{"compound": "Sn3Au2(10-11) surface", "space_group": "R-3c", "system": "film thickness 11.7 Å", "method": "AM05", "electron work function [eV]": 4.31}